Calculated properties

rhombohedral cesium hexafluoroniobate (R3̄) / DFT (PBE) (remark: doubtful; without LO-TO splitting) / highest Γ-point phonon frequency: 641 cm^-1
MoSe2, sheet, +2.25% biaxial strain in its plane / DFT (PBEsol) / hole effective mass mh* harmonically averaged over directions: 0.581 m_0 / E_strain: 12.99 meV/atom / avg. in-plane σ2D (tension > 0): 2.971 N/m
monoclinic HfSnO₄ (P2₁/c) / MACE-MPA-0+D3(BJ) (machine-learned potential) / ΔE relative to P4̄m2: -57.67 meV/atom
moissanite-6H (silicon carbide), P63mc (form 1) before relaxation / DFT (PBE) / calculated smallest direct gap: 3.124 eV; vs observed: SiC (cubic, F-43m): smallest direct gap 6.0 eV (300 K)
InPbTe2 (P4/mmm) / MACE-MPA-0 (machine-learned potential) / elastic constant C44: 11.73 GPa / ν (Hill average): 0.298 / aggregate compressional wave velocity VP: 2.855 km/s / isotropic aggregate VS: 1.531 km/s / ΘD (elastic): 157.8 K
TaWMo2Se8 (Cm), +2.25% uniaxial strain along [001], other dimensions held / DFT (PBE) (remark: doubtful) / electronic density of states near the Fermi level (within about 0.4 eV): 0.262 states/eV per atom
cubic SrLaFeTiO₆ (F4̄3m), -0.75% uniaxial deformation along [111] / DFT (PBEsol) / total magnetic moment per atom: 0.10 Bohr magnetons per atom
chromium thiophosphate, sheet, -0.5% equibiaxial in-plane strain / DFT (PBE) / total magnetic moment per atom: 0.50 Bohr magnetons per atom
monoclinic ordered Sn₀.₅Si₀.₅O₂ (P2₁), uniaxial [001] strain of +1.5%, laterally clamped / DFT (PBE) / effective mass of electrons: 0.63 m_0
MoSeTe (P-6m2), +2% biaxial strain in the (0001) plane, other dimensions held / rev-vdW-DF2 / average in-plane normal stress (+ tensile, − compressive): 3.380 GPa
Pb2ZrTiO6 (P4mm), -1.2% biaxial strain in the (001) plane / DFT (LDA) / hole effective mass mh* harmonically averaged over directions: 0.515 m_0
orthorhombic YSc₂N₃ (Immm) / PET-OMAD-S (machine-learned potential) / lowest optical phonon frequency at Γ (imaginary shown as negative): 187.7 cm^-1
orthorhombic iron diboride (Pnma), biaxially strained by -2% in the (010) plane / DFT (r2SCAN) / lowest optical phonon frequency at Γ (imaginary shown as negative): 255.0 cm^-1
rhombohedral Y₂InGaO₆ (R3) / MACE-MPA-0 (machine-learned potential) (remark: without LO-TO splitting) / highest Γ-point phonon frequency: 584 cm^-1
cubic sodium tantalate (Pm3̄m), biaxially strained by +1% in the (001) plane / DFT (LDA) / theoretical density: 6.803 g cm⁻³ / mean nearest-neighbour distance: 2.132 Å / shortest Na nearest-neighbour distance: 2.785 Å / distance from Na to its farthest first-shell neighbor: 2.803 Å / out-of-plane strain normal to (001): -0.295 %; vs observed: unstrained NaTaO3 (perovskite type, Pnma): density 7.119 g/cm³ (X-ray cell volume)
rhombohedral CaV₄O₈ (R3̄m) / revPBE / highest spin magnetic moment among all atomic sites: 1.082 μB
orthorhombic cesium lead fluoride (Amm2) / vdW-DF-cx / formation energy per atom: -2.69 eV/atom
trigonal HfSnSe₄ (P3̄m1), +1.6% (0001) biaxial strain, out-of-plane dimension fixed / optB88-vdW / effective mass of electrons: 0.40 m_0
tetragonal SrCaZrTiO₆ (I4̄), -1% uniaxial deformation along [100] / DFT (LDA) / c lattice constant: 8.004 Å / theoretical density: 5.053 g cm⁻³ / mean nearest-neighbour distance: 2.052 Å / shortest Ti nearest-neighbour distance: 1.929 Å / distance from Ti to its farthest first-shell neighbor: 1.946 Å / ⟨ε⊥⟩: 0.264 %
Ge2Y2Te5 (P-3m1) / DFT (LDA) (remark: without LO-TO splitting) / highest Γ-point phonon frequency: 197 cm^-1
BaAl2TiO6 (P4/mmm) / DFT (PBEsol) / effective mass of electrons: 0.89 m_0
cubic praseodymium nitride (Fm3̄m), biaxially strained by +0.5% in the (001) plane / DFT (PBEsol) (remark: without LO-TO splitting) / highest Γ-point phonon frequency: 267 cm^-1
tetragonal Ca₂TiRuO₆ (I4/m) / DFT (PBE) / theoretical density: 4.670 g cm⁻³ / mean nearest-neighbour distance: 2.056 Å / cell parameter a: 5.425 Å / c lattice constant: 7.853 Å / average distance from the Ca site to its 12 nearest neighbors: 2.748 Å
rhombohedral Li₂TaNbO₆ (R3), biaxially strained by -1% in the (0001) plane / DFT (PBEsol) (remark: doubtful) / effective mass of electrons: 3.12 m_0
HgGeNAs (P3m1) / PET-OMAD-S (machine-learned potential) / average volume per atom: 19.6 A^3/atom
orthorhombic scandium tantalate (Cmmm) / DFT (PBEsol) (remark: without LO-TO splitting) / highest Γ-point phonon frequency: 813 cm^-1
orthorhombic FeNiB (Amm2), +1% uniaxial deformation along [001] / MACE-MPA-0 (machine-learned potential) / average volume per atom: 9.0 A^3/atom
tetragonal ZrWO₅ (I4mm), 6 GPa / PET-OMAD-S (machine-learned potential) / average volume per atom: 18.6 A^3/atom
6R-calcium digermanide / DFT (PBEsol) / average volume per atom: 23.0 A^3/atom
Mg2ScGa3O8 (Cm), -0.75% biaxial strain in the (001) plane / DFT (PBE) / average volume per atom: 11.3 A^3/atom
orthorhombic CoPt₂Ni₂ (Imm2) / EAM (force field) / average volume per atom: 12.4 A^3/atom
ZrC (P63mc), started as P63mc (form 1) / DFT (PBEsol) / calculated bandgap: 0.53 eV